Calculated properties

When the hafnia (100) surface (space group P42/nmc) (5.4 Å thick film) is calculated with DFT (PBEsol), the average distance from each atom to its closest neighbor is 2.052 Å, the film thickness t from the outermost nuclear positions is 3.740 Å and the shortest interatomic distance is 2.020 Å.

When the (001) surface of VW2 (space group Fmmm) (13.0 Å film) is calculated with DFT (PBEsol), the average distance from each atom to its closest neighbor is 2.586 Å, the film thickness t from the outermost nuclear positions is 10.59 Å and the shortest interatomic distance is 2.557 Å.

We ran DFT (r2SCAN) on the dicalcium nitride (11-20) surface (space group R-3m) (3.6 Å thick film) and found that its average distance from each atom to its closest neighbor is 2.200 Å, its film thickness t from the outermost nuclear positions is 1.890 Å and its shortest interatomic distance is 2.200 Å.

We ran DFT (PBEsol) on the (10-11) surface of HfFe6Ge6 (space group P6/mmm) (7.5 Å film) (remark: not the ground state) and found that its average distance from each atom to its closest neighbor is 2.433 Å, its film thickness t from the outermost nuclear positions is 6.444 Å and its shortest interatomic distance is 2.304 Å.